DFT results

Within SevenNet-0 (machine-learned potential), Ga3InP2Sb2 (Amm2) is found to have a polycrystalline shear modulus in the Voigt-Reuss-Hill approximation of 16.73 GPa, an aggregate Young's modulus Y (VRH) of 44.85 GPa, a Voigt-Reuss-Hill Poisson ratio ν_VRH of 0.341, a calculated Vickers hardness (empirical relation) of 2.526 GPa, a polycrystalline longitudinal sound velocity of 3.747 km s⁻¹ and an aggregate shear-wave velocity VS of 1.842 km s⁻¹.
In2AgAsS2 (I-4m2) was studied in PET-MAD-S 1.6 (machine-learned potential), where its polycrystalline shear modulus in the Voigt-Reuss-Hill approximation equals 14.96 GPa, its aggregate Young's modulus Y (VRH) equals 41.09 GPa, its elastic stiffness constant C11 equals 86.74 GPa, its elastic stiffness constant C12 equals 30.98 GPa, its elastic stiffness constant C13 equals 46.66 GPa and its elastic stiffness constant C33 equals 64.44 GPa.
Within DFT (PBEsol), BiPtLaO6 (P312) is found to have a polycrystalline shear modulus in the Voigt-Reuss-Hill approximation of 48.01 GPa, an aggregate Young's modulus Y (VRH) of 128.5 GPa, an elastic stiffness constant C11 of 223.8 GPa, an elastic stiffness constant C12 of 122.7 GPa and an elastic stiffness constant C13 of 101.3 GPa.
MoRu7 (Cmm2) was studied in PET-OMat-S (machine-learned potential), where its polycrystalline shear modulus in the Voigt-Reuss-Hill approximation equals 156.9 GPa, its aggregate Young's modulus Y (VRH) equals 397.6 GPa, its Voigt-Reuss-Hill Poisson ratio ν_VRH equals 0.267, its polycrystalline longitudinal sound velocity equals 6.429 km s⁻¹, its aggregate shear-wave velocity VS equals 3.627 km s⁻¹ and its ΘD (elastic) equals 498.6 K.
Zn2Co3Hf (P4/mmm) was studied in PET-OMat-S (machine-learned potential), where its polycrystalline shear modulus in the Voigt-Reuss-Hill approximation equals 63.14 GPa, its aggregate Young's modulus Y (VRH) equals 165.9 GPa, its elastic stiffness constant C11 equals 189.5 GPa, its elastic stiffness constant C12 equals 135.2 GPa, its elastic stiffness constant C13 equals 111.8 GPa and its elastic stiffness constant C33 equals 244.6 GPa.
ScRbGeBr6 (P312) was studied in PET-OMat-S (machine-learned potential), where its polycrystalline shear modulus in the Voigt-Reuss-Hill approximation equals 4.54 GPa, its aggregate Young's modulus Y (VRH) equals 12.07 GPa, its elastic stiffness constant C11 equals 25.81 GPa, its elastic stiffness constant C12 equals 14.47 GPa, its elastic stiffness constant C13 equals 7.97 GPa and its elastic stiffness constant C33 equals 10.13 GPa.
KNO2 (potassium nitrite) (C2) was studied in DFT (r2SCAN), where its polycrystalline shear modulus in the Voigt-Reuss-Hill approximation equals 5.54 GPa, its aggregate Young's modulus Y (VRH) equals 15.21 GPa, its Voigt-Reuss-Hill Poisson ratio ν_VRH equals 0.372, its polycrystalline longitudinal sound velocity equals 3.737 km s⁻¹ and its aggregate shear-wave velocity VS equals 1.686 km s⁻¹.
CsO2F2 (C2/m) was studied in DFT (PBEsol), where its polycrystalline shear modulus in the Voigt-Reuss-Hill approximation equals 1.92 GPa, its aggregate Young's modulus Y (VRH) equals 5.40 GPa, its Voigt-Reuss-Hill Poisson ratio ν_VRH equals 0.407, its polycrystalline longitudinal sound velocity equals 2.158 km s⁻¹, its aggregate shear-wave velocity VS equals 0.856 km s⁻¹ and its ΘD (elastic) equals 97.82 K.